Simulation summary

compound & space group & case & experiment & functional & result \\
\hline
Cr3Si-type Ta$_{3}$Si & - & - & - & TM & DOS near E$_{F}$ (about ±0.4 eV) 0.909 states/eV per atom \\
Cd$_{6}$SSe$_{2}$Te$_{3}$ & No. 6 & - & - & DFT-r2SCAN & mean distance between the cadmium site and the 4 closest atoms 2.732 Å \\
GaZnCuSe$_{3}$ & No. 8 & - & - & DFT (LDA) & mean atomic volume 21.2 A^3/atom \\
ZrTa3Si3GeTe4 & Cm & - & - & r²SCAN+D3(BJ) & theoretical electronic band gap 0.00 eV \\
Mg4HfGe3O12 & P-1 & - & - & DFT-r2SCAN & θ$_{D}$^el 692.3 K \\
RbCdCl3 & P63/mmc & +1.5% biaxial strain in the (10-10) plane, other dimensions held & - & DFT-PBEsol & theoretical minimum direct energy gap 3.445 eV \\
ordered Mo$_{0.25}$W$_{0.75}$S$_{3}$ & No. 75 & - & - & HSE06+D3 & mean atomic volume 24.1 A^3/atom \\
Mg$_{2}$SiO$_{4}$ & No. 227 & +1% biaxial strain in the (110) plane & unstrained Mg2SiO4 (forsterite, orthorhombic, Pnma): static permittivity = 6.2 & DFT-PBEsol & static dielectric constant κ 8.2 \\
GaInCu$_{2}$S$_{4}$ & No. 82 & -1.5% uniaxial strain along [110] & - & PET-OMAD-S (machine-learned potential) & strain energy per atom 1.081 meV atom⁻¹; axial stress under uniaxial loading (tensile positive) -1.169 GPa \\
body-centered cubic V & - & - & electron–phonon coupling constant = 0.6 (bcc) & DFT-PBEsol & electron-phonon coupling constant λ 1.579; electron mean free path (EMFP) at 300 K 1.597 nm \\
ordered Sn$_{0.25}$Si$_{0.75}$ & No. 160 & - & - & r²SCAN50 & theoretical electronic band gap 2.50 eV \\
SnRbP & No. 160 & - & - & DFT-PBEsol & electron effective mass 0.13 m₀ \\